Q: What does r²SCAN give for BaAl11 (I41/amd)?
A: The shear modulus is 31 GPa and the modulus of elasticity is 80 GPa.

Task: estimate the r²SCAN result for La4Ag3Ga (Pmm2, no. 25) (remark: the magnetic order is undecided).
Answer: maximum local magnetic moment 0.14 μB, magnetisation μ_0M 0.07 T and absolute spin polarisation at the Fermi level 12 %

Task: estimate the r²SCAN result for α-Al4SiC4.
Answer: enthalpy of formation -0.09 eV atom⁻¹

Q: What does r²SCAN give for LiCo3O6 (C2/m, no. 12)?
A: The volume per atom is 9.7 Å³ per atom.